First-principles data

Calculations on Cs2PdI5 (No. 123) with r2SCAN+rVV10 yield a total magnetic moment per atom of 0.00 μ_B/atom.
With DFT-PBE, we obtain for Re2SbO6 (C2/c) a total magnetic moment per atom of 0.00 μ_B/atom.